Compound; System; Method; Remark; Result
Sn_6 cluster adsorbed on the α-cristobalite SiO₂(101) surface at a coverage of 4.9 single silanols/nm²; lowest form found, unreacted with the surface; HSE06+D3(BJ)//r2SCAN+rVV10; the same calculation in r2SCAN+rVV10 missed its lab check; "cluster binding energy per atom vs. separated adatoms on the surface (positive = bound) 2.00 eV; binding energy per atom relative to free atoms (positive = bound) 2.79 eV; fragmentation energy, N → 4 + 2 atoms, both fragments adsorbed 3.38 eV"
Cu_2 adsorbed on O-for-N substituted TiN(111) (the next N layer fully replaced by O); lowest form found, unreacted with the surface; r2SCAN+rVV10; "this method missed its lab check; an idealized termination"; "cluster binding energy per atom vs. separated adatoms on the surface (positive = bound) 0.01 eV; dissociation energy for loss of one atom as an isolated adatom 0.02 eV; E_f/atom, referenced to the bulk metal 2.13 eV; binding energy per atom relative to free atoms (positive = bound) 2.01 eV"
Sb_4 on fully CH₃-terminated Si(111) (one CH₃ on each top Si atom); lowest form found, unreacted with the surface; DFT-PBEsol; the same calculation in r2SCAN+rVV10 missed its lab check; "cluster binding energy per atom vs. separated adatoms on the surface (positive = bound) 2.60 eV; binding energy per atom relative to free atoms (positive = bound) 2.65 eV; fragmentation energy, N → 2 + 2 atoms, both fragments adsorbed 3.44 eV"